Relaxed structures from a DFT study of N on C's site at the C core of the basal 90° Shockley partial in SiC (P63mc)

They can include metastable forms and reference structures, such as a clean host or a free molecule. Learned potentials proposed many of the starting structures, and made any amorphous part.

The defect in the dipole's cell (C447NSi448, net moment 1 μB), relaxed in r2SCAN:
896
Lattice="19.5304 -20.1947 -1.4829 17.7455 20.1947 1.5496 0 0 12.3107" pbc="T T T"
C 7.039 -2.983 -0.091
Si 5.34 -2.254 -0.105
C 19.109 -17.969 -0.027
Si 20.902 -17.345 -0.03
C 20.987 -15.451 -0.008
C 15.692 -15.423 -0.007
Si 17.463 -14.802 -0.003
Si 22.777 -14.825 -0.002
C 17.501 -12.907 0.016
C 22.816 -12.921 0.023
Si 15.736 -12.278 0.018
Si 21.042 -12.285 0.022
Si 26.389 -12.311 0.045
C 10.428 -10.413 0.025
C 15.736 -10.396 0.035
C 21.052 -10.39 0.04
Si 13.964 -9.782 0.035
Si 19.273 -9.76 0.041
Si 24.62 -9.744 0.048
C 8.647 -7.947 0.005
Si 10.417 -7.355 0.033
C 31.816 -5.316 0.032
Si 6.932 -4.859 -0.026
Si 28.181 -4.563 0.04
C 33.743 -2.811 0.001
C 28.172 -2.593 0.014
Si 31.972 -2.145 -0.008
C 26.4 -10.395 0.051
C 13.94 -7.9 0.051
C 19.249 -7.863 0.059
C 24.616 -7.828 0.061
C 29.974 -7.822 0.052
Si 15.698 -7.261 0.06
Si 21.023 -7.229 0.063
Si 26.4 -7.17 0.063
C 10.403 -5.482 0.051
C 15.642 -5.375 0.083
C 20.966 -5.338 0.081
C 26.384 -5.252 0.074
Si 12.145 -4.823 0.08
Si 17.393 -4.727 0.086
Si 22.737 -4.689 0.086
C 12.064 -2.935 0.112
C 17.272 -2.835 0.108
C 22.615 -2.798 0.109
Si 15.482 -2.217 0.12
Si 20.791 -2.185 0.107
Si 26.217 -2.063 0.113
C 15.25 -0.333 0.147
C 20.563 -0.303 0.121
Si 18.766 0.323 0.118
Si 10.327 -2.398 0.18
C 25.812 -0.22 0.238
Si 13.431 0.283 0.195
Si 24.036 0.365 0.159
C 9.886 -0.587 0.439
C 8.306 -0.559 1.105
C 4.451 -2.877 1.445
C 2.939 -0.319 1.415
C 29.643 -0.189 1.374
Si 4.759 0.295 1.369
C 4.941 2.183 1.431
Si 6.776 2.771 1.441
Si 18.246 -17.333 1.514
C 23.66 -15.471 1.533
C 18.332 -15.44 1.532
Si 14.833 -14.778 1.536
Si 20.111 -14.811 1.535
Si 7.764 -7.357 1.541
C 7.778 -5.497 1.523
C 31.006 -2.757 1.542
Si 7.885 -2.386 1.452
Si 2.719 -2.214 1.451
Si 34.674 -2.184 1.534
Si 29.212 -2.036 1.521
C 34.891 -0.291 1.506
Si 36.688 0.333 1.51
Si 31.418 0.384 1.463
C 31.592 2.276 1.515
Si 33.361 2.881 1.524
Si 28.166 3.012 1.535
C 6.822 4.676 1.494
C 28.179 4.869 1.549
Si 29.948 5.447 1.548
Si 10.429 10.443 1.544
C 15.801 12.31 1.532
C 21.101 12.284 1.534
Si 17.584 12.932 1.529
Si 22.87 12.884 1.536
Si 12.242 12.979 1.53
C 17.648 14.824 1.508
C 22.912 14.764 1.511
Si 14.101 15.488 1.507
Si 19.435 15.451 1.502
C 19.562 17.349 1.472
Si 17.815 17.996 1.475
C 14.857 -12.892 1.554
C 20.153 -12.912 1.557
C 25.49 -12.945 1.577
Si 13.091 -12.274 1.555
Si 18.383 -12.283 1.558
Si 23.713 -12.292 1.567
C 13.086 -10.403 1.569
C 18.389 -10.393 1.576
C 23.726 -10.388 1.582
Si 11.312 -9.807 1.565
Si 16.614 -9.766 1.577
Si 21.943 -9.752 1.582
Si 27.292 -9.742 1.593
C 11.298 -7.936 1.572
C 16.587 -7.874 1.596
C 21.927 -7.85 1.599
C 27.297 -7.816 1.599
Si 13.054 -7.3 1.591
Si 18.352 -7.242 1.601
Si 23.707 -7.205 1.603
Si 29.08 -7.163 1.59
C 13.014 -5.422 1.615
C 18.292 -5.355 1.621
C 23.664 -5.309 1.62
C 29.094 -5.231 1.58
Si 9.536 -4.924 1.607
Si 14.752 -4.753 1.625
Si 20.053 -4.712 1.624
Si 30.926 -4.654 1.568
Si 25.446 -4.638 1.622
C 19.928 -2.82 1.644
Si 18.124 -2.2 1.648
C 10.506 2.076 1.643
C 15.935 2.202 1.645
C 21.244 2.23 1.634
C 26.429 2.388 1.624
Si 12.303 2.77 1.644
Si 17.701 2.838 1.633
Si 22.988 2.873 1.631
C 12.235 4.67 1.602
C 17.613 4.726 1.606
C 22.919 4.761 1.603
Si 8.627 5.289 1.561
Si 14.021 5.333 1.601
Si 19.38 5.364 1.601
Si 24.666 5.426 1.592
C 8.637 7.219 1.554
C 13.991 7.239 1.577
C 19.338 7.258 1.58
C 24.642 7.301 1.576
C 29.954 7.321 1.564
Si 12.204 7.867 1.569
Si 17.559 7.879 1.576
Si 22.869 7.891 1.576
Si 28.179 7.917 1.566
C 12.206 9.779 1.551
C 17.55 9.771 1.556
C 22.857 9.768 1.561
Si 15.776 10.408 1.551
Si 21.089 10.395 1.555
Si 26.397 10.377 1.566
C 9.551 -3.092 1.654
C 14.64 -2.86 1.651
C 25.346 -2.744 1.65
Si 12.863 -2.257 1.679
Si 23.484 -2.151 1.651
C 17.911 -0.316 1.66
C 23.199 -0.278 1.688
Si 16.105 0.31 1.676
Si 21.411 0.337 1.662
C 12.57 -0.379 1.758
Si 26.632 0.53 1.813
Si 10.702 0.181 1.888
Si 7.488 0.213 2.757
C 5.624 -0.36 2.878
Si 28.819 0.541 2.882
Si 20.903 -17.345 3.048
Si 6.931 -4.857 3.048
C 7.013 -2.982 2.995
Si 5.333 -2.253 2.978
C 32.252 -0.261 3.012
Si 2.076 0.322 2.964
Si 34.042 0.349 3.041
C 7.685 2.105 2.969
C 2.245 2.213 2.986
Si 4.056 2.828 2.98
Si 5.93 5.335 3.035
C 14.979 14.841 3.049
C 20.293 14.807 3.045
Si 22.07 15.42 3.043
Si 16.78 15.466 3.043
C 16.903 17.363 3.02
C 19.109 -17.97 3.05
C 20.987 -15.451 3.07
C 15.692 -15.423 3.071
Si 17.463 -14.802 3.074
Si 22.777 -14.825 3.076
C 17.5 -12.907 3.094
C 22.816 -12.921 3.101
Si 15.736 -12.278 3.095
Si 21.042 -12.285 3.1
Si 26.39 -12.311 3.123
C 10.429 -10.413 3.102
C 15.735 -10.395 3.112
C 21.052 -10.39 3.117
C 26.4 -10.395 3.129
Si 13.963 -9.781 3.112
Si 19.273 -9.759 3.119
Si 24.62 -9.744 3.125
C 8.647 -7.952 3.083
C 13.938 -7.899 3.128
C 19.249 -7.863 3.136
C 24.616 -7.829 3.139
C 29.974 -7.822 3.13
Si 10.418 -7.361 3.116
Si 15.696 -7.26 3.137
Si 21.023 -7.229 3.141
Si 26.4 -7.17 3.14
C 10.41 -5.508 3.138
C 31.816 -5.316 3.109
Si 28.181 -4.563 3.118
C 33.744 -2.811 3.079
C 28.172 -2.593 3.091
Si 31.972 -2.145 3.07
C 34.211 2.24 3.06
C 29.01 2.398 3.057
Si 9.543 2.693 3.138
Si 30.766 2.939 3.059
C 9.529 4.624 3.117
C 14.934 4.71 3.146
C 20.274 4.738 3.144
C 25.545 4.83 3.132
C 30.814 4.818 3.082
Si 11.321 5.298 3.132
Si 16.71 5.354 3.141
Si 22.032 5.379 3.139
Si 27.301 5.461 3.097
C 11.311 7.22 3.11
C 16.67 7.252 3.118
C 21.995 7.268 3.118
C 27.295 7.327 3.104
Si 9.531 7.869 3.094
Si 14.885 7.874 3.113
Si 20.22 7.881 3.116
Si 25.52 7.908 3.112
C 9.537 9.79 3.083
C 14.882 9.772 3.093
C 20.207 9.767 3.097
C 25.511 9.774 3.105
Si 13.105 10.419 3.087
Si 18.438 10.403 3.092
Si 23.737 10.382 3.098
C 13.128 12.329 3.071
C 18.459 12.299 3.071
C 23.739 12.258 3.079
Si 14.92 12.946 3.067
Si 20.234 12.917 3.069
C 15.64 -5.374 3.16
C 20.965 -5.338 3.159
C 26.384 -5.252 3.152
Si 12.138 -4.821 3.161
Si 17.391 -4.727 3.163
Si 22.737 -4.689 3.164
C 12.079 -2.935 3.205
C 17.269 -2.835 3.184
C 22.614 -2.798 3.187
Si 10.322 -2.407 3.237
Si 15.477 -2.218 3.196
Si 20.79 -2.185 3.185
Si 26.217 -2.062 3.19
C 15.247 -0.334 3.223
C 20.563 -0.303 3.199
Si 18.765 0.323 3.196
Si 24.036 0.365 3.236
C 13.242 2.169 3.196
C 18.601 2.215 3.175
C 23.862 2.26 3.174
Si 15.019 2.819 3.179
Si 20.356 2.85 3.169
Si 25.571 2.961 3.161
C 25.813 -0.22 3.315
Si 13.425 0.279 3.272
C 9.895 -0.578 3.527
C 8.31 -0.56 4.181
Si 4.759 0.295 4.447
C 4.442 -2.877 4.527
Si 7.889 -2.39 4.521
Si 2.716 -2.213 4.531
C 2.937 -0.319 4.494
C 29.643 -0.189 4.451
Si 31.418 0.384 4.54
C 4.941 2.183 4.51
Si 6.777 2.771 4.519
C 19.564 17.349 4.548
C 18.016 19.891 4.53
Si 18.246 -17.333 4.592
C 23.66 -15.471 4.611
C 18.331 -15.44 4.61
Si 14.833 -14.779 4.613
Si 20.111 -14.812 4.613
C 14.858 -12.893 4.631
C 20.153 -12.912 4.634
Si 13.091 -12.275 4.633
Si 18.383 -12.283 4.636
Si 23.713 -12.292 4.645
C 13.088 -10.405 4.647
Si 11.313 -9.81 4.645
Si 7.764 -7.356 4.616
C 7.779 -5.497 4.599
Si 30.926 -4.654 4.646
C 31.006 -2.757 4.619
Si 34.674 -2.184 4.612
Si 29.212 -2.036 4.598
C 34.891 -0.291 4.583
Si 36.688 0.333 4.588
C 31.592 2.276 4.592
Si 33.361 2.88 4.601
Si 28.166 3.012 4.613
C 6.822 4.676 4.573
C 28.179 4.868 4.627
Si 8.627 5.289 4.638
Si 29.948 5.446 4.625
C 8.637 7.219 4.632
C 29.954 7.321 4.641
Si 12.204 7.867 4.647
Si 28.18 7.917 4.643
C 12.206 9.779 4.628
C 17.55 9.771 4.634
C 22.856 9.766 4.639
Si 10.429 10.443 4.621
Si 15.776 10.408 4.629
Si 21.088 10.394 4.633
Si 26.397 10.375 4.644
C 15.801 12.31 4.609
C 21.1 12.283 4.612
Si 17.584 12.931 4.606
Si 22.869 12.883 4.614
Si 12.242 12.979 4.608
C 17.648 14.824 4.585
C 22.909 14.762 4.59
Si 14.101 15.488 4.585
Si 19.436 15.451 4.58
Si 17.816 17.996 4.552
C 25.49 -12.945 4.655
C 18.388 -10.393 4.653
C 23.726 -10.388 4.66
Si 16.613 -9.766 4.655
Si 21.943 -9.752 4.66
Si 27.292 -9.742 4.671
C 11.3 -7.944 4.654
C 16.586 -7.874 4.673
C 21.927 -7.85 4.676
C 27.297 -7.816 4.676
Si 13.053 -7.301 4.67
Si 18.352 -7.242 4.678
Si 23.707 -7.205 4.68
Si 29.08 -7.163 4.668
C 13.016 -5.424 4.695
C 18.291 -5.354 4.698
C 23.664 -5.309 4.697
C 29.094 -5.231 4.658
Si 9.539 -4.921 4.679
Si 14.752 -4.753 4.704
Si 20.052 -4.712 4.702
Si 25.446 -4.638 4.699
C 9.555 -3.09 4.745
C 14.645 -2.86 4.735
C 19.926 -2.82 4.721
C 25.346 -2.744 4.728
Si 18.121 -2.201 4.725
Si 23.484 -2.151 4.728
C 17.91 -0.316 4.737
Si 21.411 0.337 4.74
C 10.508 2.082 4.725
C 15.934 2.201 4.723
C 21.244 2.23 4.712
C 26.429 2.388 4.702
Si 12.304 2.771 4.723
Si 17.7 2.837 4.711
Si 22.988 2.873 4.708
C 12.236 4.671 4.68
C 17.612 4.726 4.684
C 22.919 4.761 4.681
Si 14.021 5.333 4.678
Si 19.38 5.364 4.679
Si 24.666 5.425 4.67
C 13.991 7.239 4.655
C 19.338 7.258 4.658
C 24.642 7.3 4.654
Si 17.559 7.879 4.654
Si 22.869 7.89 4.654
Si 12.867 -2.26 4.757
C 12.573 -0.38 4.839
C 23.199 -0.278 4.766
Si 16.103 0.309 4.753
Si 26.632 0.53 4.891
Si 10.706 0.186 4.965
Si 7.491 0.21 5.829
C 5.625 -0.361 5.956
Si 2.076 0.322 6.042
Si 28.819 0.541 5.96
C 7.686 2.104 6.048
C 19.108 -17.969 6.128
Si 20.902 -17.345 6.125
C 20.987 -15.451 6.148
C 15.692 -15.423 6.149
Si 6.931 -4.856 6.12
C 7.013 -2.982 6.072
Si 5.333 -2.253 6.053
Si 31.972 -2.145 6.147
C 32.252 -0.261 6.089
Si 34.042 0.349 6.119
C 2.246 2.213 6.064
C 34.211 2.24 6.138
C 29.01 2.398 6.134
Si 4.056 2.828 6.058
Si 30.766 2.939 6.137
Si 5.931 5.334 6.114
C 13.128 12.329 6.149
C 18.458 12.299 6.148
Si 14.92 12.946 6.145
Si 20.233 12.916 6.146
C 14.979 14.841 6.127
C 20.291 14.806 6.124
Si 22.068 15.42 6.12
Si 16.78 15.466 6.121
C 16.904 17.363 6.097
Si 17.463 -14.802 6.152
Si 22.777 -14.825 6.153
C 17.501 -12.907 6.171
C 22.816 -12.921 6.178
Si 15.736 -12.278 6.173
Si 21.042 -12.285 6.177
Si 26.39 -12.311 6.201
C 10.429 -10.414 6.181
C 15.736 -10.396 6.19
C 21.052 -10.39 6.195
C 26.4 -10.395 6.206
Si 13.963 -9.781 6.19
Si 19.273 -9.759 6.196
Si 24.62 -9.744 6.203
C 8.647 -7.952 6.16
C 13.939 -7.899 6.207
C 19.249 -7.863 6.214
C 24.616 -7.829 6.216
C 29.974 -7.822 6.208
Si 10.418 -7.361 6.192
Si 15.696 -7.26 6.215
Si 21.023 -7.229 6.218
Si 26.4 -7.17 6.218
C 10.411 -5.508 6.217
C 15.64 -5.375 6.238
C 20.965 -5.338 6.236
C 26.384 -5.252 6.229
C 31.816 -5.316 6.187
Si 12.139 -4.822 6.238
Si 17.391 -4.727 6.242
Si 22.737 -4.689 6.241
Si 28.181 -4.563 6.195
C 33.744 -2.811 6.156
C 28.172 -2.593 6.169
Si 9.543 2.693 6.216
Si 20.356 2.85 6.247
Si 25.571 2.961 6.239
C 9.529 4.624 6.196
C 14.934 4.71 6.223
C 20.273 4.738 6.222
C 25.545 4.83 6.21
C 30.814 4.818 6.16
Si 11.321 5.298 6.209
Si 16.71 5.354 6.218
Si 22.032 5.379 6.216
Si 27.301 5.461 6.174
C 11.311 7.22 6.187
C 16.67 7.252 6.196
C 21.995 7.267 6.196
C 27.295 7.327 6.181
Si 9.531 7.869 6.172
Si 14.885 7.874 6.191
Si 20.22 7.881 6.193
Si 25.52 7.907 6.19
C 9.537 9.79 6.161
C 14.882 9.772 6.171
C 20.207 9.767 6.175
C 25.511 9.772 6.183
Si 13.105 10.419 6.165
Si 18.438 10.403 6.169
Si 23.737 10.381 6.175
C 23.739 12.258 6.157
C 12.079 -2.936 6.288
C 17.269 -2.835 6.264
C 22.614 -2.798 6.264
Si 10.321 -2.408 6.312
Si 15.477 -2.219 6.277
Si 20.79 -2.185 6.262
Si 26.217 -2.062 6.268
C 15.248 -0.335 6.303
C 20.563 -0.303 6.276
Si 13.428 0.279 6.348
Si 18.765 0.323 6.273
Si 24.036 0.365 6.314
C 13.242 2.169 6.275
C 18.601 2.215 6.252
C 23.862 2.26 6.251
Si 15.019 2.819 6.257
C 25.813 -0.22 6.393
C 9.896 -0.58 6.609
C 8.312 -0.559 7.26
C 29.643 -0.189 7.529
Si 4.761 0.293 7.523
C 4.447 -2.877 7.607
Si 7.886 -2.387 7.591
Si 2.717 -2.214 7.61
C 2.939 -0.319 7.572
Si 31.418 0.384 7.618
C 4.941 2.182 7.588
Si 6.778 2.767 7.597
C 19.563 17.349 7.629
Si 17.815 17.996 7.631
C 18.016 19.891 7.608
Si 18.246 -17.333 7.67
C 23.659 -15.471 7.688
C 18.331 -15.44 7.688
Si 14.833 -14.778 7.691
Si 20.111 -14.811 7.69
C 14.858 -12.893 7.709
C 20.153 -12.912 7.712
C 25.49 -12.945 7.732
Si 13.091 -12.275 7.711
Si 18.383 -12.283 7.713
Si 23.713 -12.292 7.723
C 13.087 -10.404 7.725
C 18.389 -10.393 7.731
C 23.726 -10.388 7.738
Si 11.312 -9.808 7.724
Si 16.614 -9.766 7.732
Si 21.943 -9.752 7.738
Si 27.292 -9.742 7.748
C 11.299 -7.939 7.735
Si 7.764 -7.357 7.691
Si 13.055 -7.302 7.748
Si 29.08 -7.163 7.745
C 7.779 -5.496 7.675
C 29.094 -5.231 7.735
Si 30.926 -4.654 7.724
C 31.006 -2.757 7.697
Si 34.674 -2.184 7.69
Si 29.212 -2.036 7.676
C 34.891 -0.291 7.661
Si 36.688 0.333 7.665
C 31.592 2.276 7.67
Si 33.361 2.88 7.679
Si 28.166 3.012 7.69
C 6.822 4.673 7.652
C 28.179 4.868 7.705
Si 8.627 5.289 7.716
Si 24.666 5.425 7.747
Si 29.948 5.446 7.703
C 8.637 7.219 7.71
C 13.991 7.239 7.732
C 19.338 7.258 7.735
C 24.642 7.3 7.732
C 29.954 7.321 7.719
Si 12.204 7.867 7.724
Si 17.559 7.879 7.731
Si 22.869 7.89 7.732
Si 28.18 7.917 7.722
C 12.206 9.779 7.706
C 17.55 9.771 7.712
C 22.856 9.766 7.717
Si 10.429 10.443 7.699
Si 15.776 10.408 7.706
Si 21.088 10.394 7.71
Si 26.397 10.375 7.721
C 15.801 12.31 7.687
C 21.1 12.282 7.689
Si 17.584 12.931 7.684
Si 22.869 12.883 7.69
Si 12.242 12.979 7.686
C 17.648 14.824 7.664
C 22.909 14.762 7.667
Si 14.101 15.488 7.663
Si 19.435 15.451 7.658
C 16.587 -7.875 7.751
C 21.927 -7.85 7.754
C 27.297 -7.816 7.754
Si 18.352 -7.243 7.756
Si 23.707 -7.205 7.758
C 13.016 -5.424 7.774
C 18.292 -5.355 7.776
C 23.664 -5.309 7.775
Si 9.537 -4.923 7.75
Si 14.753 -4.754 7.782
Si 20.053 -4.712 7.779
Si 25.446 -4.638 7.777
C 9.552 -3.09 7.834
C 14.641 -2.861 7.818
C 19.928 -2.82 7.799
C 25.346 -2.744 7.805
Si 12.863 -2.261 7.835
Si 18.124 -2.2 7.803
Si 23.484 -2.151 7.806
C 17.912 -0.316 7.815
C 23.199 -0.278 7.843
Si 16.105 0.31 7.83
Si 21.411 0.337 7.817
C 10.509 2.078 7.807
C 15.935 2.202 7.8
C 21.244 2.23 7.789
C 26.429 2.388 7.779
Si 12.305 2.771 7.801
Si 17.701 2.838 7.788
Si 22.988 2.873 7.786
C 12.236 4.671 7.758
C 17.613 4.726 7.762
C 22.919 4.761 7.759
Si 14.021 5.333 7.756
Si 19.38 5.364 7.757
C 12.575 -0.382 7.919
Si 10.713 0.183 8.04
Si 26.632 0.53 7.969
Si 7.493 0.202 8.908
C 5.628 -0.364 9.034
Si 28.819 0.541 9.038
Si 5.335 -2.254 9.133
Si 2.076 0.322 9.12
C 7.688 2.096 9.129
C 2.245 2.213 9.142
Si 4.055 2.828 9.135
C 19.108 -17.969 9.206
Si 20.902 -17.345 9.203
C 20.987 -15.451 9.226
C 15.692 -15.423 9.226
Si 17.463 -14.802 9.23
Si 22.776 -14.825 9.231
C 17.501 -12.907 9.249
C 8.648 -7.947 9.239
Si 6.929 -4.859 9.193
C 7.027 -2.985 9.154
C 33.743 -2.811 9.234
C 28.172 -2.593 9.247
Si 31.972 -2.145 9.225
C 32.252 -0.261 9.167
Si 34.041 0.349 9.197
C 34.211 2.24 9.216
C 29.01 2.398 9.212
Si 30.766 2.939 9.215
C 30.814 4.818 9.238
Si 5.93 5.335 9.191
Si 9.531 7.869 9.249
C 9.537 9.79 9.238
C 14.882 9.772 9.248
Si 13.105 10.419 9.242
Si 18.438 10.403 9.247
C 13.128 12.329 9.227
C 18.459 12.299 9.226
C 23.739 12.258 9.234
Si 14.92 12.946 9.223
Si 20.233 12.916 9.224
C 14.979 14.841 9.205
C 20.292 14.807 9.202
Si 22.069 15.419 9.196
Si 16.779 15.466 9.199
C 16.903 17.363 9.175
C 22.816 -12.921 9.256
Si 15.737 -12.278 9.251
Si 21.042 -12.285 9.255
Si 26.389 -12.311 9.278
C 10.428 -10.413 9.259
C 15.736 -10.396 9.268
C 21.052 -10.39 9.273
C 26.4 -10.395 9.284
Si 13.964 -9.782 9.268
Si 19.273 -9.76 9.274
Si 24.62 -9.744 9.281
C 13.941 -7.9 9.284
C 19.249 -7.863 9.292
C 24.616 -7.828 9.294
C 29.974 -7.822 9.285
Si 10.418 -7.359 9.273
Si 15.698 -7.261 9.293
Si 21.023 -7.229 9.296
Si 26.4 -7.17 9.295
C 10.408 -5.489 9.3
C 15.642 -5.375 9.316
C 20.966 -5.338 9.314
C 26.384 -5.252 9.307
C 31.816 -5.316 9.265
Si 12.147 -4.826 9.317
Si 17.393 -4.727 9.319
Si 22.737 -4.689 9.319
Si 28.181 -4.563 9.273
C 17.272 -2.835 9.341
C 22.615 -2.798 9.342
Si 20.791 -2.185 9.34
Si 26.217 -2.062 9.346
C 18.601 2.216 9.33
C 23.862 2.26 9.329
Si 9.544 2.694 9.295
Si 15.021 2.821 9.335
Si 20.357 2.85 9.324
Si 25.571 2.961 9.317
C 9.528 4.624 9.273
C 14.934 4.71 9.301
C 20.274 4.738 9.3
C 25.545 4.83 9.287
Si 11.321 5.299 9.287
Si 16.71 5.354 9.296
Si 22.032 5.379 9.294
Si 27.301 5.461 9.252
C 11.31 7.22 9.265
C 16.67 7.252 9.273
C 21.995 7.268 9.274
C 27.295 7.327 9.259
Si 14.885 7.874 9.268
Si 20.22 7.881 9.271
Si 25.52 7.908 9.268
C 20.207 9.767 9.253
C 25.511 9.774 9.261
Si 23.737 10.382 9.253
C 12.066 -2.94 9.379
Si 10.326 -2.406 9.372
Si 15.483 -2.217 9.353
C 15.251 -0.333 9.38
C 20.563 -0.303 9.354
Si 13.432 0.283 9.426
Si 18.766 0.323 9.351
Si 24.036 0.365 9.392
C 13.245 2.171 9.352
C 25.812 -0.22 9.471
C 9.897 -0.607 9.707
C 8.319 -0.583 10.339
C 2.938 -0.319 10.649
C 29.643 -0.189 10.607
Si 4.759 0.295 10.601
Si 18.246 -17.333 10.747
C 4.446 -2.877 10.683
Si 7.873 -2.388 10.672
Si 2.716 -2.214 10.687
C 34.891 -0.291 10.739
Si 36.688 0.333 10.743
Si 31.418 0.384 10.696
C 4.941 2.182 10.665
C 31.592 2.276 10.748
Si 6.776 2.77 10.673
C 6.822 4.675 10.728
C 17.648 14.824 10.741
C 22.91 14.762 10.745
Si 14.101 15.488 10.741
Si 19.435 15.451 10.735
C 19.562 17.349 10.706
Si 17.815 17.996 10.709
C 18.016 19.891 10.685
C 23.659 -15.471 10.766
C 18.331 -15.44 10.765
Si 14.833 -14.778 10.769
Si 20.111 -14.811 10.768
C 14.858 -12.893 10.787
C 20.153 -12.912 10.79
C 25.49 -12.945 10.81
Si 13.091 -12.275 10.788
Si 18.383 -12.283 10.791
Si 23.713 -12.292 10.8
C 13.087 -10.404 10.803
C 18.389 -10.393 10.809
C 23.726 -10.388 10.815
Si 11.313 -9.809 10.8
Si 16.614 -9.766 10.81
Si 21.943 -9.752 10.815
Si 27.292 -9.742 10.826
C 11.301 -7.939 10.81
C 16.587 -7.875 10.829
C 21.927 -7.85 10.832
C 27.297 -7.816 10.832
Si 7.769 -7.353 10.771
Si 13.057 -7.303 10.825
Si 18.353 -7.243 10.834
Si 23.707 -7.205 10.836
Si 29.08 -7.163 10.823
C 7.786 -5.476 10.754
C 29.094 -5.231 10.813
Si 9.538 -4.934 10.829
Si 30.926 -4.654 10.801
C 31.005 -2.757 10.775
Si 34.674 -2.184 10.767
Si 29.212 -2.036 10.754
Si 33.361 2.881 10.757
Si 28.166 3.012 10.768
C 12.236 4.671 10.835
C 17.613 4.727 10.839
C 22.919 4.761 10.836
C 28.179 4.868 10.782
Si 8.627 5.29 10.793
Si 14.022 5.333 10.834
Si 19.38 5.364 10.835
Si 24.666 5.426 10.825
Si 29.948 5.446 10.781
C 8.637 7.219 10.788
C 13.991 7.24 10.81
C 19.338 7.258 10.813
C 24.642 7.301 10.81
C 29.954 7.321 10.797
Si 12.204 7.867 10.802
Si 17.559 7.88 10.809
Si 22.87 7.891 10.81
Si 28.179 7.917 10.799
C 12.206 9.779 10.784
C 17.55 9.771 10.789
C 22.857 9.768 10.795
Si 10.429 10.443 10.777
Si 15.776 10.408 10.784
Si 21.088 10.394 10.788
Si 26.397 10.377 10.799
C 15.801 12.31 10.765
C 21.101 12.283 10.767
Si 17.584 12.931 10.762
Si 22.87 12.883 10.767
Si 12.242 12.979 10.763
C 13.019 -5.425 10.851
C 18.292 -5.355 10.854
C 23.664 -5.309 10.852
Si 14.757 -4.754 10.859
Si 20.054 -4.712 10.857
Si 25.446 -4.638 10.855
N 9.544 -3.093 10.879
C 14.647 -2.86 10.89
C 19.928 -2.82 10.877
C 25.346 -2.744 10.883
Si 12.876 -2.252 10.91
Si 18.125 -2.2 10.88
Si 23.484 -2.151 10.884
C 17.912 -0.316 10.893
C 23.199 -0.278 10.921
Si 16.106 0.311 10.909
Si 21.411 0.337 10.895
C 10.51 2.079 10.879
C 15.935 2.202 10.878
C 21.244 2.23 10.867
C 26.429 2.388 10.857
Si 12.307 2.772 10.878
Si 17.701 2.838 10.866
Si 22.988 2.873 10.864
C 12.578 -0.376 10.993
Si 26.632 0.53 11.047
Si 10.717 0.191 11.123
Si 7.486 0.213 11.991
C 5.626 -0.362 12.11
Si 28.819 0.541 12.116
C 32.252 -0.261 12.245
Si 2.076 0.322 12.197
C 7.686 2.103 12.201
C 2.245 2.213 12.219
Si 4.055 2.828 12.212
Si 34.041 0.349 12.274
C 34.211 2.24 12.293
C 29.01 2.398 12.29
Si 30.766 2.939 12.292
C 30.814 4.818 12.315
Si 5.93 5.335 12.268
Si 27.301 5.461 12.33
C 11.31 7.22 12.343
C 27.294 7.327 12.337
Si 9.531 7.869 12.327
Si 14.885 7.874 12.346
Si 20.22 7.882 12.349
Si 25.52 7.908 12.345
C 9.537 9.79 12.316
C 14.882 9.772 12.326
C 20.207 9.767 12.33
C 25.511 9.775 12.339
Si 13.105 10.419 12.32
Si 18.438 10.403 12.325
Si 23.739 10.384 12.331
C 13.128 12.329 12.304
C 18.459 12.299 12.304
C 23.743 12.265 12.312
Si 14.92 12.946 12.301
Si 20.233 12.917 12.302
C 14.979 14.841 12.282
C 20.292 14.807 12.279
Si 22.069 15.42 12.275
Si 16.779 15.466 12.277
C 16.903 17.363 12.253
C 13.244 2.17 12.429
C 18.601 2.216 12.408
C 23.862 2.26 12.407
Si 9.544 2.695 12.371
Si 15.021 2.82 12.412
Si 20.357 2.85 12.402
Si 25.571 2.961 12.395
C 9.528 4.624 12.35
C 14.934 4.71 12.379
C 20.274 4.738 12.377
C 25.545 4.83 12.365
Si 11.321 5.299 12.365
Si 16.71 5.354 12.374
Si 22.032 5.379 12.372
C 16.67 7.252 12.351
C 21.995 7.268 12.352
C 18.016 19.892 13.763
